When a layer of atomic O on the N-terminated ε-TaN(10-11) surface (9.5 O atoms/nm²) is calculated with r²SCAN+rVV10 on rescaled rev-vdW-DF2 geometries (remark: the same calculation in rev-vdW-DF2 missed its lab check on pure metals; the layer reconstructs the surface, and other reconstructions may be lower; metastable, as a structure with a displaced host atom lies lower), the layer adsorption energy per O atom, referenced to H₂O(g) minus H₂(g), exothermic negative is -1.48 eV.